compound	case	method	remark	result
α-cristobalite SiO2(101) with 4.9 single silanols per nm²	reaction O-Sn(iPr)(NMe2)2* + H2O → O-Sn(iPr)(NMe2)(OH)* + HNMe2 (co-reactant's ligand exchange; following O-H* + Sn(iPr)(NMe2)3 → O-Sn(iPr)(NMe2)2* + HNMe2; the grafted Sn is bonded to one O of the surface), 1.63 nm² cell	r2SCAN+rVV10	not checked against measurements	binding energy of the reactant to the surface (negative if bound) -0.71 eV; overall reaction energy ΔE (isolated reactants → isolated products) -0.13 eV; energy of reaction ΔEr at the most favourable site studied (reactants and products both separated) -0.36 eV; reaction energy from isolated reactants to adsorbed products (before desorption) -0.87 eV; desorption energy E_des of the gaseous product 0.74 eV
Si(100)-(2×1), with one H on each dimer atom	etch step (*Si)2(*SiH)Si• + CH3F(g) → (*Si)2(*SiH)SiF + CH3(g) (the dangling bond taking F from CH3F), 1.18 nm² cell	HSE06-D3(BJ)//r2SCAN+rVV10 with a CCSD(T) cluster correction	not checked against measurements	adsorption energy ΔE_ads of the unreacted species (more negative = more strongly bound) -0.20 eV; overall reaction energy (isolated reactants to isolated products) -0.99 eV; reaction energy from separated reactants to adsorbed products -1.12 eV; desorption energy of the gas-phase product 0.13 eV